Simulation summary

DFT-PBEsol predicts that the jump of one host Si atom into a neighboring Si vacancy in ZrSi (zirconium monosilicide) (space group Cmcm) (3.76 Å jump with fractional vector 0, 0, -1) (remark: not checked against measurements) has an energy barrier of 4.77 eV.

DFT-r2SCAN predicts that the jump of one host Al atom into a neighboring Al vacancy in ScAl intermetallic (space group Pm-3m) (3.37 Å jump with fractional vector 1, 0, 0) (remark: not checked against measurements; may depend on the cell's size; the crystal distorts easily, so it may depend on the cell) has an energy barrier of 2.73 eV.

DFT-PBEsol gives the jump of one solute Fe atom into a neighboring Al vacancy in Al (space group Fm-3m) (2.83 Å jump with fractional vector 0, 0.5, 0.5) (remark: not checked against measurements) an energy barrier of 1.31 eV.

DFT-PBEsol gives the jump of one host Al atom into a neighboring Al vacancy in CuAl intermetallic (space group C2/m) (2.9 Å jump with fractional vector 0.25, 0, 0.01, from the 4i Al site whose nearest neighbor is Cu at 2.50 Å to an equivalent one, cell with β = 125°) (remark: not checked against measurements) an energy barrier of 0.76 eV.